Relaxed structures from a DFT study of C on In's site at the In core of the 30° Shockley partial in InP (F-43m)

They can include metastable forms and reference structures, such as a clean host or a free molecule. Learned potentials proposed many of the starting structures, and made any amorphous part.

The defect in the dipole's cell (CIn287P288, charge +2, net moment 1 μB), relaxed in r2SCAN:
576
Lattice="22.3452 -20.4671 0.9988 21.172 20.4671 -0.9253 0 0 16.707" pbc="T T T"
P 13.005 9.795 -0.41
In 27.544 7.227 -0.256
P 27.516 9.777 -0.256
In 15.43 10.645 -0.28
In 29.92 10.616 -0.334
P 15.46 13.217 -0.257
P 17.892 6.394 -0.231
P 25.144 6.376 -0.196
In 20.311 7.232 -0.196
P 20.283 9.788 -0.212
In 22.697 10.631 -0.206
P 22.698 13.187 -0.167
In 25.105 14.035 -0.2
In 17.888 14.054 -0.177
In 25.214 3.824 -0.137
P 17.947 16.617 -0.081
P 25.127 16.59 -0.117
In 20.378 17.472 -0.059
In 15.862 0.441 0.035
In 22.97 0.416 0.032
P 13.525 -0.484 0.141
In 28.036 -2.961 0.243
P 32.919 -3.754 0.33
In 13.553 -3.04 0.294
In 11.181 -6.576 0.486
In 32.936 -6.344 0.476
P 11.231 -4.06 0.495
P 8.746 -7.308 0.623
In 6.347 -3.014 0.738
In 35.265 -2.836 0.834
P 6.384 -0.449 0.872
In 4.05 0.466 0.992
P 42.9 -0.432 1.106
In 40.505 0.436 1.175
P 4.405 3.001 1.246
In 6.859 3.832 1.305
P 35.137 -0.16 1.372
P 6.922 6.39 1.42
In 35.903 3.774 1.499
P 9.973 -0.643 1.632
P 35.924 6.337 1.552
In 9.361 7.206 1.615
C 33.556 0.728 1.696
P 33.566 2.567 1.691
P 11.893 2.92 1.717
In 31.169 7.237 1.708
P 31.148 9.783 1.735
In 11.797 10.673 1.659
In 14.302 3.827 1.842
P 14.244 6.386 1.76
P 28.765 6.399 1.828
In 16.666 7.237 1.847
P 16.65 9.8 1.816
In 26.31 10.629 1.838
In 28.799 3.854 1.868
P 21.522 6.381 1.9
In 23.93 7.229 1.89
P 23.902 9.783 1.88
In 19.073 10.639 1.874
P 19.089 13.199 1.911
P 26.306 13.182 1.874
In 21.506 14.047 1.93
P 31.946 -0.138 1.962
P 19.184 2.979 1.951
P 26.426 2.968 1.956
In 21.594 3.826 1.965
P 21.56 16.606 2.022
In 23.974 17.468 1.997
P 24.228 -0.435 2.117
In 12.244 0.408 2.142
In 19.357 0.429 2.132
In 26.632 0.419 2.085
P 16.956 -0.428 2.184
P 19.527 -17.475 2.303
In 21.942 -16.607 2.252
P 22.012 -14.049 2.337
In 24.432 -13.191 2.341
In 22 -6.393 2.339
P 21.947 -3.834 2.263
In 17.108 -2.981 2.299
In 24.36 -2.988 2.271
In 17.169 -13.239 2.394
P 17.188 -10.677 2.425
P 24.467 -10.627 2.372
In 19.6 -9.807 2.375
In 26.89 -9.767 2.416
P 19.587 -7.248 2.358
P 26.912 -7.191 2.384
In 14.757 -6.41 2.447
P 14.714 -3.854 2.409
P 29.366 -3.707 2.356
In 31.819 -2.809 2.403
In 29.341 -6.311 2.455
In 9.964 -3.109 2.476
P 31.729 -10.68 2.558
In 12.38 -9.831 2.565
P 12.362 -7.283 2.609
P 34.161 -7.208 2.59
In 7.538 -6.448 2.716
In 36.58 -6.342 2.792
P 7.561 -3.896 2.775
In 7.818 0.425 2.801
P 36.607 -3.745 2.863
In 39.076 -2.974 2.996
P 2.951 -0.438 3.098
P 39.184 -0.41 3.208
In 0.563 0.439 3.154
In 36.797 0.512 3.329
P 8.134 2.926 3.377
P 37.097 3.03 3.6
In 10.593 3.723 3.744
In 32.383 3.778 3.731
P 10.585 6.31 3.725
In 34.776 7.237 3.653
P 32.393 6.337 3.752
In 13.001 7.215 3.83
P 13.006 9.794 3.767
In 29.934 10.638 3.825
P 17.885 6.382 3.947
In 27.546 7.243 3.916
P 27.526 9.794 3.917
In 15.424 10.663 3.885
P 15.438 13.241 3.895
In 30.314 0.485 4.037
P 15.527 2.971 3.968
P 29.998 3.003 3.965
In 17.952 3.822 4.024
In 25.21 3.832 4.031
P 25.148 6.384 3.976
In 20.304 7.228 3.983
P 20.284 9.787 3.965
In 22.698 10.636 3.972
P 22.713 13.196 4.009
In 17.873 14.057 3.993
In 25.124 14.052 3.976
P 22.816 2.972 4.06
P 17.923 16.621 4.083
P 25.186 16.613 4.058
In 20.355 17.471 4.112
P 20.6 -0.435 4.205
P 27.913 -0.422 4.162
In 15.665 0.425 4.235
In 22.994 0.422 4.184
P 23.127 -17.472 4.336
In 25.552 -16.61 4.339
In 20.728 -2.987 4.344
In 18.346 -16.596 4.397
P 25.629 -14.052 4.433
In 20.804 -13.192 4.427
P 23.23 -7.227 4.432
In 18.381 -6.398 4.447
P 18.327 -3.843 4.378
P 25.611 -3.821 4.372
In 28.032 -2.974 4.409
P 13.225 -0.438 4.368
P 18.387 -14.046 4.475
In 28.055 -13.207 4.498
P 20.821 -10.636 4.461
P 28.093 -10.64 4.515
In 16.001 -9.813 4.522
In 23.239 -9.786 4.454
P 15.979 -7.261 4.516
In 25.651 -6.383 4.457
In 13.478 -2.99 4.474
P 13.602 -10.69 4.615
In 30.519 -9.795 4.624
P 30.536 -7.212 4.566
P 33.002 -3.735 4.561
In 11.118 -6.367 4.669
In 32.954 -6.336 4.657
P 11.061 -3.776 4.687
P 8.74 -7.277 4.793
In 6.434 -3.006 4.905
In 35.443 -3.001 5.022
P 6.724 -0.444 4.995
In 4.278 0.425 5.133
P 42.821 -0.433 5.267
In 40.426 0.441 5.325
P 35.726 -0.456 5.447
P 4.441 2.98 5.41
In 6.882 3.813 5.462
P 6.931 6.377 5.581
In 35.978 3.943 5.713
P 35.976 6.471 5.753
In 9.363 7.203 5.782
In 31.167 7.226 5.85
In 11.793 10.666 5.837
In 33.571 0.655 5.913
P 11.842 2.885 5.924
P 33.568 3.136 5.895
P 14.229 6.362 5.941
P 31.147 9.778 5.885
In 14.274 3.795 6.031
P 28.762 6.395 5.994
In 16.654 7.229 6.019
P 16.641 9.796 5.982
In 19.066 10.636 6.048
In 26.308 10.623 6.014
P 19.191 2.979 6.125
P 26.413 2.968 6.123
In 21.6 3.826 6.14
In 28.785 3.852 6.061
P 21.525 6.38 6.076
In 23.934 7.226 6.067
P 23.901 9.78 6.058
P 19.084 13.199 6.077
P 26.299 13.175 6.057
In 21.504 14.049 6.1
P 31.382 -0.446 6.239
In 26.606 0.422 6.228
P 21.56 16.609 6.183
In 23.976 17.478 6.153
P 16.977 -0.437 6.28
P 24.207 -0.437 6.279
In 19.371 0.428 6.266
In 21.924 -16.612 6.427
P 21.945 -3.831 6.443
In 24.358 -2.989 6.443
P 19.505 -17.478 6.474
P 21.996 -14.055 6.51
In 24.415 -13.199 6.518
P 24.446 -10.641 6.546
P 19.592 -7.229 6.541
In 22.005 -6.387 6.517
P 14.715 -3.863 6.532
P 29.258 -3.826 6.537
In 17.107 -2.989 6.452
In 17.217 -13.174 6.583
P 17.208 -10.626 6.612
In 19.62 -9.783 6.557
In 26.869 -9.801 6.596
P 26.867 -7.238 6.561
In 14.762 -6.417 6.602
In 29.288 -6.395 6.641
In 31.687 -2.996 6.608
In 12.106 0.4 6.564
P 31.727 -10.685 6.73
In 12.38 -9.839 6.694
P 12.365 -7.292 6.693
P 34.162 -7.22 6.775
In 7.532 -6.463 6.902
In 9.928 -3.108 6.916
In 36.594 -6.403 7.006
P 7.529 -3.915 6.996
P 36.648 -3.837 7.119
In 39.091 -3.001 7.197
P 2.972 -0.425 7.182
In 7.673 0.439 7.231
In 0.572 0.437 7.262
P 39.286 -0.443 7.438
In 36.925 0.468 7.588
P 8.086 2.959 7.579
P 9.929 -0.634 7.741
P 37.103 3.014 7.773
In 10.558 3.739 7.94
P 10.572 6.32 7.904
In 34.768 7.305 7.857
P 13.003 9.788 7.944
In 32.325 3.951 8
P 32.356 6.479 7.963
In 12.994 7.212 8.008
In 29.926 10.61 7.991
P 15.558 2.976 8.142
P 29.986 2.999 8.139
P 17.891 6.399 8.122
In 27.55 7.225 8.098
P 20.28 9.791 8.142
P 27.52 9.775 8.092
In 15.43 10.632 8.072
In 22.695 10.633 8.15
P 15.461 13.199 8.095
P 22.814 2.967 8.24
In 17.969 3.843 8.196
In 25.212 3.818 8.219
P 25.149 6.372 8.153
In 20.311 7.233 8.16
P 22.693 13.19 8.187
In 17.888 14.042 8.176
In 25.102 14.036 8.154
P 25.121 16.591 8.238
In 30.102 0.458 8.281
P 17.956 16.603 8.273
In 20.383 17.469 8.294
P 27.747 -0.453 8.353
P 20.561 -0.427 8.385
In 15.866 0.441 8.389
In 22.97 0.415 8.359
P 23.129 -17.477 8.499
In 25.557 -16.62 8.498
In 20.713 -2.98 8.518
P 13.526 -0.483 8.495
In 18.341 -16.604 8.583
P 25.627 -14.062 8.598
In 20.808 -13.2 8.611
P 20.82 -10.644 8.64
In 23.235 -9.798 8.635
P 23.216 -7.242 8.611
In 18.372 -6.383 8.626
In 25.632 -6.403 8.638
P 18.305 -3.827 8.556
P 25.574 -3.845 8.551
In 13.554 -3.039 8.646
In 27.988 -2.999 8.595
P 18.396 -14.052 8.656
In 28.058 -13.23 8.666
P 28.088 -10.663 8.69
In 15.993 -9.784 8.706
P 15.963 -7.231 8.699
P 30.527 -7.239 8.746
P 32.983 -3.765 8.743
P 13.58 -10.616 8.802
In 30.514 -9.817 8.804
In 11.183 -6.575 8.834
In 32.947 -6.353 8.843
P 11.231 -4.059 8.846
P 8.749 -7.312 8.963
In 6.345 -3.018 9.093
In 35.419 -2.938 9.199
P 6.377 -0.452 9.225
In 4.038 0.461 9.346
P 42.933 -0.438 9.447
In 40.545 0.431 9.516
P 35.607 -0.395 9.603
P 4.399 2.995 9.6
In 6.854 3.825 9.659
P 6.917 6.383 9.774
In 35.928 3.904 9.88
P 35.976 6.446 9.916
P 9.97 -0.645 9.986
P 33.524 3.13 10.044
In 9.356 7.195 9.969
In 11.792 10.658 10.017
P 11.891 2.918 10.071
P 14.242 6.383 10.115
In 31.142 7.296 10.069
P 31.139 9.833 10.086
In 14.302 3.824 10.196
P 28.764 6.39 10.183
In 16.665 7.236 10.203
In 23.94 7.223 10.246
P 16.646 9.799 10.177
P 23.908 9.779 10.232
In 19.07 10.638 10.231
In 26.317 10.626 10.191
P 26.308 13.18 10.226
P 31.263 -0.461 10.347
P 19.19 2.98 10.305
P 26.424 2.968 10.314
In 21.602 3.822 10.323
In 28.81 3.837 10.257
P 21.529 6.379 10.254
P 19.083 13.199 10.272
In 21.501 14.048 10.288
In 26.555 0.417 10.442
P 21.553 16.607 10.384
In 23.969 17.468 10.355
P 16.968 -0.422 10.538
P 24.17 -0.446 10.468
In 12.243 0.405 10.497
In 19.373 0.43 10.487
In 21.937 -16.619 10.604
P 21.929 -3.838 10.615
In 24.338 -2.998 10.622
P 19.524 -17.481 10.651
P 22.005 -14.062 10.689
In 24.423 -13.214 10.695
P 24.443 -10.655 10.725
In 19.616 -9.789 10.73
P 26.853 -7.255 10.737
P 19.586 -7.235 10.711
In 21.997 -6.392 10.692
P 29.226 -3.85 10.711
In 17.113 -2.976 10.652
In 33.502 0.662 10.654
In 17.21 -13.182 10.754
P 17.206 -10.633 10.78
In 26.864 -9.815 10.77
In 14.761 -6.399 10.802
In 29.272 -6.411 10.812
P 14.718 -3.844 10.762
In 9.964 -3.112 10.829
In 31.638 -2.97 10.75
P 31.724 -10.694 10.914
In 12.382 -9.811 10.924
P 12.364 -7.265 10.963
P 34.162 -7.231 10.956
In 7.545 -6.46 11.067
P 7.562 -3.905 11.127
In 36.593 -6.406 11.175
In 7.812 0.422 11.156
P 36.651 -3.842 11.269
In 39.099 -3.012 11.369
P 2.943 -0.439 11.458
In 0.55 0.433 11.522
P 39.348 -0.46 11.588
In 36.97 0.385 11.69
P 8.13 2.923 11.731
P 37.1 2.961 11.92
In 34.78 7.279 12.019
In 10.59 3.72 12.098
P 10.582 6.306 12.081
P 13.004 9.786 12.125
In 32.373 3.987 12.164
P 32.356 6.507 12.153
In 12.999 7.21 12.186
In 29.938 10.636 12.201
P 15.529 2.97 12.322
P 30.037 2.968 12.32
P 17.887 6.38 12.302
P 25.158 6.378 12.335
In 20.307 7.226 12.336
In 27.558 7.241 12.277
P 20.285 9.785 12.319
P 27.53 9.792 12.274
In 22.701 10.634 12.324
In 15.424 10.652 12.258
P 15.44 13.224 12.291
In 25.126 14.05 12.329
P 22.825 2.97 12.423
In 17.955 3.821 12.378
In 25.223 3.823 12.401
P 22.714 13.195 12.362
In 17.872 14.049 12.364
P 25.186 16.612 12.412
In 30.11 0.395 12.47
P 17.921 16.61 12.475
In 20.349 17.467 12.483
P 27.736 -0.458 12.557
P 20.607 -0.432 12.572
In 15.671 0.425 12.588
In 23.005 0.42 12.568
P 23.12 -17.478 12.692
In 18.323 -16.621 12.749
In 25.547 -16.619 12.696
P 25.559 -3.851 12.729
P 18.329 -3.836 12.735
In 20.732 -2.985 12.704
P 13.229 -0.437 12.722
P 18.393 -14.064 12.826
P 25.623 -14.061 12.789
In 20.803 -13.206 12.784
P 20.814 -10.648 12.816
In 23.229 -9.801 12.81
P 23.208 -7.244 12.788
In 18.387 -6.389 12.805
In 25.625 -6.408 12.814
In 13.481 -2.988 12.83
In 27.969 -3.003 12.767
In 28.05 -13.217 12.855
P 28.086 -10.654 12.871
In 16.01 -9.792 12.881
P 15.984 -7.244 12.873
P 30.527 -7.234 12.917
P 32.978 -3.744 12.885
P 13.61 -10.652 12.977
In 30.514 -9.81 12.982
In 11.12 -6.364 13.028
In 32.941 -6.332 13.007
P 11.062 -3.774 13.042
P 8.743 -7.277 13.155
In 6.435 -3.011 13.258
In 35.437 -2.991 13.363
P 6.721 -0.448 13.351
In 4.274 0.423 13.492
In 33.58 0.634 13.466
P 42.827 -0.438 13.659
P 35.803 -0.486 13.815
In 40.429 0.427 13.751
P 4.439 2.978 13.768
In 6.881 3.813 13.817
P 6.93 6.377 13.939
In 35.956 3.908 14.013
P 35.985 6.446 14.09
In 9.362 7.204 14.139
P 33.584 3.07 14.203
In 11.793 10.672 14.19
P 11.841 2.884 14.278
P 14.23 6.361 14.296
In 31.166 7.242 14.288
P 16.645 9.789 14.347
P 31.147 9.792 14.282
In 14.274 3.794 14.385
In 28.82 3.844 14.382
P 21.527 6.379 14.43
P 28.766 6.393 14.362
In 16.655 7.224 14.376
In 23.936 7.224 14.419
P 23.903 9.778 14.41
In 19.069 10.632 14.404
In 26.31 10.623 14.369
P 19.09 13.194 14.441
P 26.301 13.174 14.41
P 31.483 -0.385 14.53
P 19.193 2.978 14.48
P 26.438 2.968 14.496
In 21.602 3.824 14.497
In 21.508 14.046 14.456
P 21.565 16.606 14.545
In 23.978 17.477 14.509
P 16.979 -0.437 14.638
In 19.374 0.427 14.628
P 24.218 -0.434 14.681
In 26.622 0.421 14.673
P 19.503 -17.486 14.831
In 21.919 -16.617 14.786
P 21.945 -3.83 14.807
In 17.108 -2.989 14.81
In 24.358 -2.988 14.813
P 21.995 -14.06 14.87
In 17.217 -13.182 14.924
In 24.413 -13.201 14.874
P 24.443 -10.643 14.903
In 19.62 -9.786 14.911
In 26.866 -9.801 14.949
P 19.593 -7.231 14.898
P 26.863 -7.239 14.913
In 22.005 -6.387 14.877
P 14.716 -3.861 14.889
P 29.244 -3.824 14.872
In 31.647 -2.916 14.883
In 12.106 0.399 14.918
P 17.211 -10.633 14.965
In 14.763 -6.416 14.961
In 29.283 -6.389 14.979
P 31.727 -10.684 15.09
In 12.381 -9.834 15.061
P 12.366 -7.287 15.055
P 34.157 -7.214 15.125
In 7.534 -6.464 15.262
In 9.929 -3.109 15.272
In 36.576 -6.366 15.379
P 7.53 -3.916 15.351
P 36.599 -3.785 15.513
P 2.974 -0.426 15.546
In 39.056 -2.979 15.565
In 0.575 0.436 15.639
In 7.676 0.44 15.583
P 39.186 -0.422 15.852
P 8.089 2.961 15.933
In 36.77 0.481 15.971
P 9.93 -0.634 16.094
P 37.1 3.007 16.097
In 34.767 7.265 16.192
In 10.56 3.742 16.294
In 32.414 3.776 16.335
P 10.575 6.324 16.259
P 32.395 6.345 16.352
In 12.996 7.217 16.361
P 15.556 2.975 16.495
P 30.015 3.014 16.494
In 17.967 3.841 16.549
In 30.346 0.499 16.627
P 22.816 2.968 16.598
P 20.562 -0.428 16.751
P 27.94 -0.409 16.755
P 23.131 -17.475 16.858
In 18.344 -16.612 16.936
In 25.559 -16.615 16.855
P 18.306 -3.833 16.914
P 25.616 -3.818 16.913
In 20.713 -2.982 16.88
P 18.389 -14.06 17.006
P 25.63 -14.056 16.954
In 20.803 -13.198 16.967
In 28.059 -13.221 17.023
P 28.09 -10.652 17.045
P 20.824 -10.642 16.995
In 23.24 -9.788 16.992
P 23.234 -7.229 16.968
In 18.369 -6.39 16.983
In 25.653 -6.379 16.995
In 15.989 -9.802 17.059
P 15.961 -7.246 17.055
P 30.522 -7.222 17.091
P 13.58 -10.651 17.156
In 30.513 -9.803 17.159
